optB88-vdW//rev-vdW-DF2 predicts that the elementary step CH<sub>2</sub>NH<sub>2</sub>* → CH<sub>2</sub>* + NH<sub>2</sub>* on RhAl(110) with mixed Al/Rh termination (remark: not checked against measurements) has a reaction energy with each species adsorbed separately of 0.17 eV.

rev-vdW-DF2 predicts that the reaction N2* → 2 N* on Rh(111) precovered with 7.9 NH per nm² (1.01 nm² cell) (remark: not checked against measurements) has a reaction energy with each species adsorbed separately of 1.67 eV.

r²SCAN+rVV10//rev-vdW-DF2 gives the PF(a) → F(a) + P(a) dissociation step on the Mo(110) facet (remark: not checked against measurements) a reaction energy with each species adsorbed separately of -1.19 eV.

optB88-vdW//rev-vdW-DF2 gives the reaction CH2CH* → CH2* + CH* on Ru(10-11) (remark: not checked against measurements) a reaction energy with each species adsorbed separately of -0.84 eV.

rev-vdW-DF2//r²SCAN+rVV10 predicts that the reaction O-H* + MoF6 → O-MoF5* + HF on 4H-SiC(0001) with each outermost Si atom capped by a single OH (surface cell area 0.98 nm²) (remark: not checked against measurements; on the hexagonally stacked one of this polytype's two terraces) has a ΔE, separated reactants → adsorbed products of -0.25 eV, a reaction energy between isolated reactants and isolated products of 0.14 eV and a by-product desorption energy of 0.39 eV.

RPBE//rev-vdW-DF2 gives the reaction cyclo[CH2CH2CH2CH2CH2CH2]* → cyclo[CH2CH2CH2CH2CH2CH]* + H* on Mo/N-terminated β-Mo2N(001) (remark: not checked against measurements) a reaction energy with each species adsorbed separately of 0.34 eV.

rev-vdW-DF2//r²SCAN+rVV10 predicts that the reaction SiH2CH3* → SiH2* + CH3* (decomposition of an adsorbed fragment; the group's CH3 moves to a surface Ge atom that is two bonds from its site, and its Si atom bonds to a surface Ge atom that is two bonds from its site) at the two atoms of one dimer (Ge-SiH2CH3 and Ge-H) on clean Ge(001)-(2×1) apart from the reaction site (2.56 nm² supercell) (remark: not checked against measurements; a state with two lone dangling bonds may have a lower, spin-polarized form) has a Δ<sub>r</sub>E of 0.59 eV.

PBE0-D3(BJ) on r²SCAN+rVV10 geometries predicts that the reaction Si-H + CH3OH → Si-OCH3 + H2 of one molecule with one Si-H bond in a-SiCN:H with 39 at.% H (modeled as Si<sub>36</sub>N<sub>22</sub>C<sub>28</sub>H<sub>54</sub>) (for a representative 1.49 Å bond between the Si under attack (bound to 1 H, 2 N, 1 C) and the leaving-group H (bound to 1 Si)) (remark: the same calculation in r2SCAN+rVV10 missed its lab check on reaction energies; the glass is a bond-switching model) has a reaction energy E<sub>rxn</sub> (w.r.t. the isolated molecule and bare glass, by-product outgassed, negative if downhill) of -0.91 eV.

r²SCAN+rVV10//rev-vdW-DF2 predicts that the reaction Si(CH3)(OC(CH3)(CHC(CH3)(O)))* → acac* + SiCH3* on Ni(111) (acac: acetylacetonate) (remark: not checked against measurements) has a reaction energy with each species adsorbed separately of 0.22 eV.

RPBE//rev-vdW-DF2 gives CH<sub>3</sub>C(O)O* dissociation to CH<sub>2</sub>C(O)O* + H* at the (111) surface of copper (remark: not checked against measurements) a reaction energy with each species adsorbed separately of 1.67 eV.

ωB97M-V//r²SCAN+rVV10 gives the reaction O-AlMe(OiPr)* → O-AlMe(OH)* + MeCH=CH2 (alkene elimination; following O-H* + AlMe2(OiPr) → O-AlMe(OiPr)* + CH4; the grafted Al is bonded to one O and one OH of the surface) on α-cristobalite SiO<sub>2</sub>(101) terminated by 4.9 non-geminal single silanol groups per nm² (1.63 nm² supercell) (remark: not checked against measurements) a reaction energy ΔE<sub>r</sub> to the isolated products of 1.43 eV, a ΔE<sub>rxn</sub> (separated products, best site found) of 0.89 eV, a reaction energy to the adsorbed products, before desorption of 0.90 eV and a product desorption energy of 0.52 eV.

r²SCAN+rVV10 predicts that the reaction Hacac → C5H8O2* (in which the surface's Si-Si bond parts; Hacac = acetylacetone (enol)) on H-capped silicon (100)-(2×1) surface, one H on each atom of the dimers (surface cell area 1.18 nm²) (remark: not checked against measurements) has a ΔE, separated reactants → adsorbed products of -0.69 eV.

HSE06-D3(BJ)//r²SCAN+rVV10 gives the reaction SiCl3* → SiCl2* + Cl* (decomposition of an adsorbed fragment; the group's Cl moves to a surface Ge atom that is two bonds from its site, and its Si atom bonds to a surface Ge atom that is two bonds from its site) at the two atoms of one dimer (Ge-SiCl3 and Ge-Cl) on otherwise clean Si(001)-2×1, with its top layer of Ge (2.36 nm² cell) (remark: not checked against measurements) a reaction energy to the product at the most stable site found of 0.01 eV.

rev-vdW-DF2 predicts that the reaction Al(acac)(CH3)* → Al(acac)* + CH3* on Al-terminated θ-CuAl2(001) (acac: acetylacetonate) (remark: this method puts whole depositions too far uphill; the surface itself rearranges) has a reaction energy with each species adsorbed separately of 0.79 eV.

r²SCAN+rVV10 predicts that the reaction O-H* + O-Hf(NEtMe)3* → (O)2Hf(NEtMe)2* + HNEtMe (later ligand exchange; following O-H* + Hf(NEtMe)4 → O-Hf(NEtMe)3* + HNEtMe; the grafted Hf is bonded to two O of the surface) on a-InGaZnO<sub>4</sub> with 6.9 OH/nm² (1.16 nm² supercell) (remark: not checked against measurements; may be largely strain; one patch of a glass that a learned potential made; other bonds change too) has a reaction energy ΔE<sub>r</sub> to the isolated products of 2.31 eV and a product desorption energy of 2.41 eV.

r²SCAN+rVV10//rev-vdW-DF2 predicts that the reaction SiBr* → Br* + Si* on Si-terminated HfSi(210) (axes b < c < a) (remark: not checked against measurements) has a reaction energy with each species adsorbed separately of -0.54 eV.

rev-vdW-DF2 gives POF<sub>3</sub>* dissociation to PF<sub>2</sub>O* + F* at the (111) surface of iridium (remark: not checked against measurements) a reaction energy with each species adsorbed separately of -0.60 eV.

r²SCAN+rVV10//rev-vdW-DF2 predicts that the reaction AlH(Cp)* → Al(Cp)* + H* on Al/Co-terminated CoAl(110) (remark: this method puts whole depositions too far uphill; the slab's lower magnetic state isn't used) has a reaction energy with each species adsorbed separately of -0.24 eV.

r²SCAN+rVV10 predicts that the reaction Hf(NEtMe)4 → C12H31HfN4* + H* (by C-H scission; Hf(NEtMe)4 = tetrakis(ethylmethylamido)hafnium) at a full inhibitor layer of trimethoxy(propyl)silane (bound by Si(nPr)(OMe)3 → SiC5H13O2* + CH2O* + ½ H2; 2.0 per nm²), less one molecule per cell, on clean W(110) (surface cell area 1.48 nm²) (remark: not checked against measurements; the reference layer relaxed to a lower form) has a ΔE, separated reactants → adsorbed products of -1.68 eV.

RPBE//rev-vdW-DF2 gives the reaction Al(CH<sub>3</sub>)<sub>2</sub>Cl* + TaF<sub>5</sub>* → Al(CH<sub>3</sub>)<sub>2</sub>ClF* + TaF<sub>4</sub>* on the Al-terminated Al<sub>3</sub>Ta(110) surface (remark: this method puts whole depositions too far uphill) a reaction energy with each species adsorbed separately of -0.75 eV.

r²SCAN+rVV10//rev-vdW-DF2 predicts that SiH<sub>3</sub>N(CH<sub>3</sub>)<sub>2</sub>* → SiH<sub>2</sub>N(CH<sub>3</sub>)<sub>2</sub>* + H* on Ni/Si-terminated NiSi(111) (remark: not checked against measurements) has a reaction energy with each species adsorbed separately of -1.30 eV.

r²SCAN+rVV10//rev-vdW-DF2 predicts that CHCHCHCHCH* → CHCHCCHCH* + H* on C49 TiSi<sub>2</sub>(021) (Si-terminated, a < c < b setting) (remark: not checked against measurements) has a reaction energy with each species adsorbed separately of -1.05 eV.

r²SCAN+rVV10 predicts that the reaction [C5H7O2]* + WF6 → F* + [C5H7O2]WF5 at a full inhibitor layer of acetylacetone (enol) (bound by Hacac + NH2* → C5H7O2* + NH3; 3.4 per nm²), less one molecule per cell, on amorphous Si<sub>3</sub>N<sub>4</sub> film surface with NH<sub>2</sub> and NH site densities of 4.3 and 4.3 nm⁻², respectively (surface cell area 1.16 nm²) (remark: not checked against measurements; its edge-sharing tetrahedra may be unusually reactive; one patch of a glass that a learned potential made; the slab has a lower form) has a ΔE, separated reactants → adsorbed products of -0.12 eV and a reaction energy between isolated reactants and isolated products of -0.23 eV.

optB88-vdW//rev-vdW-DF2 gives the splitting of RuCl(CO)* into RuCl* and CO* on the RuAl(100) surface with aluminum as the outermost layer (remark: this method puts whole depositions too far uphill) a reaction energy with each species adsorbed separately of 1.16 eV.